Calculated properties

| compound | symmetry | functional | result |
|---|---|---|---|
| C22H14Br2N2 | Pnc2 | r²SCAN+rVV10 shifted to the HSE06 gap | direct-transition absorption onset at α = 1 × 10⁴ cm⁻¹ 4.24 eV; calculated absorption onset relative to the band gap 0.11 eV; direct-transition absorption onset at α = 10 × 10⁴ cm⁻¹ 4.26 eV; direct absorption coefficient at 589 nm 0.00 per μm; ideal solar cell efficiency for a 0.5 μm thick absorber with direct absorption only 0.0 % |
| Co8Rh | I4/mmm | r2SCAN | enthalpy of formation 0.01 eV atom⁻¹ |
| AgZn | I41/amd | r2SCAN | imaginary part of the interband dielectric function at 3 eV 9.6; imaginary part of the interband dielectric function at 5 eV 2.8 |
| Pd2Zn6Al | C2/m | r2SCAN | elastic stiffness constant C44 34.1 GPa; elastic stiffness constant C55 57.2 GPa; elastic stiffness constant C66 26.4 GPa; elastic stiffness constant C15 4.7 GPa; elastic stiffness constant C25 8.2 GPa; elastic stiffness constant C35 -17.0 GPa |
| NaFeTiS3 | P21/m | r²SCAN shifted to the HSE06 gap | calculated absorption onset relative to the band gap 0.12 eV; direct-transition absorption onset at α = 10 × 10⁴ cm⁻¹ 1.70 eV; direct absorption coefficient at 589 nm 22 per μm; ideal solar cell efficiency for a 0.5 μm thick absorber with direct absorption only 27.5 % |
| Sr3CaTe4 | Cmmm | r²SCAN+rVV10 | bulk/shear modulus ratio 1.57; longitudinal wave speed c_L 3.85 km s⁻¹; sound velocity v_T (shear mode) 2.26 km s⁻¹; average elastic wave velocity v_m 2.50 km s⁻¹; T_D 226 K; minimum lattice thermal conductivity κ_min 0.43 W/m·K |
| La6C2NCl3 | C2/m | r2SCAN | enthalpy of formation -1.47 eV atom⁻¹ |
| C6H8O6U | P-1 | r²SCAN+rVV10 | bulk modulus B 19 GPa |
| A15 Ti3Ir | Pm-3n | r2SCAN | absolute value of the spin moment μ_S at the Ti site (SOC included) 0.32 Bohr magnetons; total m_s (with SOC) 0.38 μB per formula unit |
| scheelite-type sodium cerium double molybdate | I-4 | HSE06 | calculated electronic band gap 2.81 eV |
| Zr3Sn2S8 | C2/m | r²SCAN+rVV10 | EFG V_zz (Sn) 3.89 ×10²¹ V/m²; (V_xx − V_yy)/V_zz at the Sn site 0.96 |
| LiAg3Mn2O6 | C2/m | r²SCAN+U | electron density-of-states effective mass 1.3 m_0; electron effective density of states (Nc) at 300 K 3.6e+19 cm^-3; energy difference from the first conduction band to the next with the same spin 0.63 eV; hole effective mass 1.2 m_0; valence band DOS mass 4.2 m_0; effective density of states for holes at T = 300 K 2.1e+20 cm^-3 |
| Rb3Hg2Cl2F5 | I4/mmm | r2SCAN | E_hull 1 meV atom⁻¹; cohesive energy E_c 2.95 eV atom⁻¹; density ρ 5.19 g/cm³; DFT+SOC formation energy -2.097 eV atom⁻¹ |
| MoRh3Pt12 | P4/mmm | r2SCAN | N(E_F) 1.37 per eV per atom |
| Sr2CuInO3S | P4/nmm | r2SCAN | electron density-of-states effective mass 0.27 m_0; electron effective density of states (Nc) at 300 K 3.5e+18 cm^-3; E_CB2 − E_CB1 0.82 eV; hole effective mass 1.4 m_0; valence band DOS mass 3.5 m_0; effective density of states for holes at T = 300 K 1.7e+20 cm^-3 |
| CaYIO6 | P-31c | r2SCAN | average volume of calcium atoms by Bader partitioning 12.7 Å^3; average volume of yttrium atoms by Bader partitioning 12.9 Å^3; average volume of iodine atoms by Bader partitioning 8.3 Å^3; average volume of oxygen atoms by Bader partitioning 15.4 Å^3 |